Calculated properties

hydroxylated wurtzite ZnO(0001) surface with 5.6 OH per nm² in bridge sites, surface O atom (bonded to Zn, and to B of the adsorbate; accepting an H bond from O; 0.5 Å above the adsorbate-free surface's top heavy atom) beside intact adsorbed BCl3, areal coverage of 0.92 per square nanometer
functional: r²SCAN ΔSCF on r²SCAN+rVV10 geometries
remark: its lab check passed, but had no case like this; the slab has an unscreened polarization field; at best metastable, as a reacted form is lower; a bond of the surface opens
final-state (screening) part of the O 1s shift (relative to the substrate's own line): 0.98 eV